Calculated properties

Crystal	Space group	Case	Theory	Remark	Result
monoclinic B4AsSb3	Cm	at 0.5 GPa	DFT-r2SCAN	-	lattice constant a 12.03 angstrom; length of lattice vector b 3.632 angstrom; length of lattice vector c 6.295 angstrom; D_calc 5.925 g/cm^3; average nearest-neighbor distance 2.170 angstrom; average nearest-neighbor distance at the 4-coordinate B site 2.226 angstrom
Pb2SSe	-	sheet	HSE03	doubtful	ionisation energy 4.66 eV